{"formula": "TaVMoC2", "sg": "R3m, No. 160", "case": "neutral vanadium antisite on the Mo site, supercell size: 35 atoms, reference: pure elements", "xc": "HSE", "remark": "doubtful: it includes the strain energy of another functional's geometry", "formation energy [eV]": -0.9}